trigonal TaMo$_3$S$_5$Se$_3$ (space group No. 156), +3% biaxial strain in the (0001) plane by DFT-LDA -> calculated VBM–CBM gap 0.0 eV
tetragonal SrAl$_2$ZrO$_6$ (space group No. 123), on the lattice of BaAl2ZrO6 by DFT (PBEsol) -> calculated VBM–CBM gap 1.7 eV
rhombohedral ordered Ge$_{0.9}$Si$_{0.1}$ (space group No. 160), -2.4% biaxial strain in the (0001) plane by DFT-LDA -> calculated VBM–CBM gap 0.3 eV
rhombohedral ordered Ga$_{0.5}$Al$_{0.5}$Sb (space group No. 160), at 0.5 GPa by DFT (PBEsol) -> calculated VBM–CBM gap 0.2 eV